Task: estimate the GGA-PBEsol result for the calcium iridium aluminum silicide Ca$_2$Ir$_2$AlSi in P4mm, #99.
Answer: bulk modulus 74 GPa